Calculated properties

1. (100)-oriented Fe2Co2Ni surface (I4mm), 3.7 Å slab: DFT (PBEsol) surface energy 2.79 J/m2
2. Ti2FePt (P4/mmm), (110) surface, 6.0 Å film: hybrid DFT (HSE06) (remark: doubtful: it includes the strain energy of another functional's geometry) surface energy 2.37 J/m2
3. ScAuAg (P4/mmm), (110) surface, 7.4 Å film: DFT (PBEsol) surface energy 1.26 J/m2
4. TaPt (P4/mmm), (101) surface, 4.6 Å film: DFT (r2SCAN) surface energy 2.23 J/m2
5. (110)-oriented Cu2HgSnS4 surface (Pmn2_1), 10.1 Å slab: DFT (r2SCAN) surface energy 0.25 J/m2
6. (11-20)-oriented Ti2Ir3Sn2 surface (R3m), 6.6 Å slab: hybrid DFT (HSE06) (remark: doubtful: it includes the strain energy of another functional's geometry) surface energy 1.54 J/m2
7. (001)-oriented MgGaAs surface (C2), 22.5 Å slab: hybrid DFT (HSE06) (remark: doubtful: it includes the strain energy of another functional's geometry) surface energy 0.32 J/m2
8. LaCuO3 (P21/c), (100) surface, 12.8 Å film: SevenNet-0 (machine-learned potential) surface energy 0.62 J/m2